Calculated properties

formula & symmetry & system & theory & CBM effective mass [m_0] \\
\hline
Al$_6$N$_5$P & Cm, monoclinic & -1% biaxial strain in the (001) plane & r²SCAN & 0.28 \\